First-principles data

According to r²SCAN+rVV10, the (01-1) surface of In3AsS6 (P-1) has a surface energy σ of 0.43 J m-2.
According to r²SCAN, the (112) surface of MnCo2Al4 (P4/mmm) has a surface energy σ of 1.88 J m-2.
At the r²SCAN level, the K2Zn3SiAs4(123) surface (#72) shows a surface energy σ of 0.37 J m-2.
At the r²SCAN level, the (100) surface of CaMg3O4 (Imm2) shows a surface energy σ of 0.97 J m-2.
At the r²SCAN+rVV10 level, the (210) surface of Tl2B12H12 (Fm-3) shows a surface energy σ of 0.21 J m-2.
At the r²SCAN+rVV10 level, the ordered Mg0.75Zn0.25Te(310) surface (#215) (remark: perhaps lowered by a distortion) shows a surface energy σ of 0.61 J m-2.
According to r²SCAN+rVV10, the In2Te2S(010) surface (#9) has a surface energy σ of 0.41 J m-2.
At the r²SCAN level, the YSc3Ni4(0001) surface (#166) (nonmagnetic calculation) shows a surface energy σ of 1.36 J m-2.
At the r²SCAN+rVV10 level, the (211) surface of AlSb2Te (P4/mmm) shows a surface energy σ of 0.43 J m-2.
At the r²SCAN level, the RbTiTaO5(001) surface (#62) shows a surface energy σ of 0.32 J m-2.
According to r²SCAN, the CaLaSn2(110) surface (#38) has a surface energy σ of 0.65 J m-2.
At the r²SCAN+rVV10 level, the GdTiO3(010) surface (#62) shows a surface energy σ of 1.77 J m-2.
According to r²SCAN, the CeCr2Si2C(101) surface (#123) has a surface energy σ of 1.74 J m-2.
According to r²SCAN+rVV10, the olivine-type magnesium thioaluminate(121) surface has a surface energy σ of 0.76 J m-2.
At the r²SCAN level, the Li3BiS3(20-21) surface (#162) shows a surface energy σ of 0.35 J m-2.
According to r²SCAN, the Hf2Sn(103) surface (#62) has a surface energy σ of 1.68 J m-2.
At the r²SCAN level, the Sr2TmBiO6(10-1) surface (#14) shows a surface energy σ of 1.27 J m-2.
According to r²SCAN, the (102) surface of CuCd2InS4 (I-42m) has a surface energy σ of 0.51 J m-2.
At the r²SCAN level, the tetragonal zircon bismuth vanadate(301) surface (#141) shows a surface energy σ of 0.45 J m-2.
At the r²SCAN level, the Ag2CdSiSe3S(001) surface (#8) shows a surface energy σ of 0.27 J m-2.
At the r²SCAN+rVV10 level, the (110) facet of diboron tetrafluoride (B2F4) (#14) shows a surface energy σ of 0.17 J m-2.
According to r²SCAN, the perovskite CaRhO3(101) surface has a surface energy σ of 1.41 J m-2.
According to r²SCAN, the Pd5GeSb(102) surface (#123) has a surface energy σ of 1.28 J m-2.
At the r²SCAN level, the (121) surface of Ba(BF4)F (Pmn21) shows a surface energy σ of 0.36 J m-2.
According to r²SCAN, the Hf4Os5Al(103) surface (#123) has a surface energy σ of 2.97 J m-2.
At the r²SCAN+rVV10 level, the (101) surface of CaHfS3 (Pnma) shows a surface energy σ of 0.88 J m-2.
At the r²SCAN level, the Th2In(321) surface (#140) shows a surface energy σ of 1.22 J m-2.
According to r²SCAN, the BaY2NiO5(011) surface (#71) has a surface energy σ of 1.15 J m-2.
At the r²SCAN+rVV10 level, the MgIn2SnAs4(103) surface (#121) shows a surface energy σ of 0.79 J m-2.
According to r²SCAN+rVV10, the (001) facet of zinc orthostannate (Zn2SnO4) (#91) has a surface energy σ of 1.43 J m-2.
According to r²SCAN, the ordered MgSiSb1.5P0.5(210) surface (#5) has a surface energy σ of 0.63 J m-2.
According to r²SCAN+rVV10, the (100) surface of SrCu2Sb2 (P4/nmm) has a surface energy σ of 0.81 J m-2.